We ran LAK on r2SCAN geometries on an O atom (bonded to 1 Ga and 3 Zn; 3.16 Å from the defect) at interstitial H (charge -1; as a hydroxyl; nearest metals Zn at 2.4 Å, Zn at 2.5 Å, In at 2.7 Å, In at 2.8 Å and Ga at 3.2 Å) in melt-quenched amorphous InGaZnO<sub>4</sub> (quench rate 270 K/ps) (remark: such values missed their lab check; a learned potential made the glass; metals trap two of the electrons, and in HSE06 such forms are almost never as stable as charge +1) and found that its NQCC C_Q for ¹⁷O is 1.72 MHz.